Computed values

TaRhSn (space group F-43m); r²SCAN; C11: 273 GPa; C12: 135 GPa; C44: 81.8 GPa
ScNbO4 (space group Pnc2); r²SCAN; C11: 295 GPa; C12: 152 GPa; C13: 84.7 GPa; C22: 273 GPa; C23: 141 GPa; C33: 226 GPa
Al$_{2}$SiS (space group I$\bar{4}$2d, no. 122); r²SCAN; C11: 103 GPa; C12: 58.8 GPa; C13: 52.4 GPa; C33: 112 GPa; C44: 49.0 GPa; C66: 54.0 GPa
Bi$_{2}$Cu$_{2}$O$_{2}$TeSe (space group P4mm, no. 99); r²SCAN; C11: 148 GPa; C12: 56.1 GPa; C13: 56.1 GPa; C33: 101 GPa; C44: 18.4 GPa; C66: 39.3 GPa
AsOF (space group Cc); r2SCAN+rVV10 and r2SCAN; C11: 46.3 GPa; C12: 1.3 GPa; C13: 1.8 GPa; C22: 23.4 GPa; C23: 12.1 GPa; C33: 60.5 GPa
AlVAsO$_{6}$ (space group P4$_{2}$nm, no. 102); r2SCAN+U and HSE06; C11: 353 GPa; C12: 192 GPa; C13: 165 GPa; C33: 535 GPa; C44: 168 GPa; C66: 255 GPa
Mo$_{2}$TeSe$_{3}$ (space group P3m1, no. 156); r2SCAN+rVV10 and r2SCAN; C11: 170 GPa; C12: 41.1 GPa; C13: 11.7 GPa; C33: 47.7 GPa; C44: 16.0 GPa; C14: 0.0 GPa
Cd$_{4}$Te$_{3}$S (space group Pmm2, no. 25); r2SCAN+rVV10 and r2SCAN; C11: 70.4 GPa; C12: 28.6 GPa; C13: 40.8 GPa; C22: 71.9 GPa; C23: 41.1 GPa; C33: 55.6 GPa